Computed values

## IrZnGe (P4/nmm, No. 129)
the learned potential PET-MAD, at its own relaxed structure and not DFT's results
MLIP-relaxed volume: 15.80 Å^3/atom
E_f (MLIP energies, MLIP-relaxed geometries): -0.295 eV/atom
machine-learned force field energy above the hull of competing phases at MLFF-optimised geometries: 15 meV per atom